Simulation summary

| formula | case | method | remark | infrared intensity (per cell, field normal to the surface) [km/mol] |
|---|---|---|---|---|
| α-cristobalite SiO2(101) at a coverage of 4.9 NH2 nm⁻² | band of the free N-H stretch of weakly hydrogen-bonded NH2 bonded to Hf and Si (one mode per cell) at the reacting site after the step N-H* + HfCl4 → N-HfCl3* + HCl, A_cell = 1.6 nm² | r2SCAN+rVV10 | not checked against measurements; one of several forms of this termination; the product may have lower forms | 10 |